formula & space group & case & functional & remark & substitution energy [eV] \\
\hline
As2 B5 P3 & Imm2 & sulfur-on-phosphorus substitution (site 2 of 2), substitution level 1/9 & r2SCAN+rVV10 & doubtful: it includes the strain energy of another functional's geometry & 1.90 \\
ZrNCl (zirconium nitride chloride) & - & sulfur-on-chlorine substitution in a sheet, substitution level 1/8 & MACE-MPA-0 (machine-learned potential) & - & 1.88 \\
Cd1 Pb1 Te2 & R3m & zinc-on-cadmium substitution, substitution level 1/7 & PBE+D3(BJ) & - & -0.16 \\
Al5 Cu1 W2 & P4/mmm & indium-on-aluminum substitution (next to 6 Al, 2 Cu and 4 W), substitution level 1/20 & PBE & doubtful: it includes the strain energy of another functional's geometry & 1.49 \\
Al1 In1 O6 Sc1 Y1 & R3 & silicon-on-aluminum substitution, substitution level 1/4 & r2SCAN & - & 2.99 \\
HfNbCN & R3m & Zr substituting for Nb, 1 in 7 & PBEsol & - & -1.03 \\
ZnSe (zinc selenide) & Imm2 & phosphorus-on-selenium substitution, (110)-oriented, in-plane biaxial strain of -0.75%, 1 of 16 sites doped & PET-MAD-S 1.6 (machine-learned potential) & - & 1.63 \\
FeIn2S4 & I41/amd & P substituting for S, 1 in 16 & PBEsol & - & 1.56 \\
C1 Hf2 Mo2 N1 & Cmmm & sulfur-on-nitrogen substitution, substitution level 1/4 & PBEsol & - & 2.46 \\
Cd1 Ga1 In1 Se4 & I$\bar{4}$ & zinc-on-gallium substitution, substitution level 1/5 & PET-OMat-S (machine-learned potential) & - & 0.68 \\
LaIrIn5 & P4/mmm & Ag substituting for Ir, 1 in 4 & PBE & doubtful: it includes the strain energy of another functional's geometry & 0.85 \\
ordered Sn$_{0.125}$Si$_{0.875}$ & P$\bar{4}$3m & gallium-on-silicon substitution (next to 4 Si), substitution level 1/28 & r2SCAN & doubtful & 0.29 \\